- Nb3Mo2Ir (Cmmm): r²SCAN Nb-4d N(E_F) per eV per Nb atom 0.31, Mo-4d N(E_F) per eV per Mo atom 0.39, Ir-5d N(E_F) per eV per Ir atom 0.43
- Sn3Te2S (C2/c): r2SCAN+rVV10 D_calc 6.09 g/cc